DFT results

[PBEsol ΔSCF on r2SCAN+rVV10 geometries] bare non-crystalline InGaZnO4, N atom (bonded to 2 C and Ti, and to Zn of the surface) of intact adsorbed Ti(NMe2)4, coverage 0.86 per nm² (remark: not checked against measurements; one small patch, and a learned potential made the glass; at best metastable, as a reacted form is lower): N 1s core-level shift (CLS) referenced to N bonded to 2 C and Ti in a free Ti(NMe2)4 molecule = 1.35 eV
[RPBE//rev-vdW-DF2] reaction Ru(C6H6)(chd)* → Ru(chd)* + C6H6* on Ru(0001) precovered with 10.1 H per nm², 1.59 nm² cell, chd: 1,3-cyclohexadiene (remark: the search may have missed a lower arrangement of the layer; the path may rise further; any barrier to entering the layer is left out; only an estimate, as no saddle converged): ETS relative to the gas-phase reactant = 1.60 eV
[ωB97M-V//r2SCAN+rVV10] β-Si3N4(0001) passivated by 6.0 NH2 and 6.0 NH per nm², etch step (*N)SiF3 + NH3(g) → *NH + SiF3(NH2)(g) (NH3 breaking the last Si-N back bond; once the site has reacted with 2 HF), 1.50 nm² cell (remark: not checked against measurements; the by-product is still bonded): energy change from the separated reactants to the products as adsorbed, desorption not included = -0.14 eV, desorption energy of the gaseous reaction product = 0.39 eV
[ωB97M-V//r2SCAN+rVV10] a-SiO2 with a surface OH coverage of 4.1 per nm², reaction O-H* + MoO2Cl2 → O-MoO2Cl* + HCl at a full inhibitor layer of 2,2,6,6-tetramethyl-3,5-heptanedione (enol) (bound by Hthd + OH* → C11H19O2* + H2O; 1.4 per nm²), 1.45 nm² cell (remark: not checked against measurements; one patch of a glass that a learned potential made; the reference layer relaxed to a lower form; the slab has a lower form): ETS relative to the separated reactants = 0.16 eV, surface reaction barrier starting from the adsorbed state = 0.90 eV, reaction energy before product desorption, relative to the separated reactants = -0.22 eV, reaction energy from the separated reactants to the separated products = 0.13 eV